Calculated properties

Calculations on a surface Mo atom (bonded to H, O and 10 Mo; 1.1 Å below the adsorbate-free surface's top heavy atom) beside reacted HCl (split into Cl (on Mo) and H (on Mo)) on Mo(110) slab with a p(2×1) array of O adatoms in threefold-coordinated hollows (½ monolayer) (surface coverage 0.89 nm⁻²) with RPBE ΔSCF on r2SCAN+rVV10 geometries (remark: other products may be lower) yield a core-level Mo 3d5/2 binding energy (from the Fermi level, calibrated to one measured line) of 228.08 eV and a core-level Mo 3d5/2 binding-energy shift (relative to the substrate's own line) of 0.18 eV.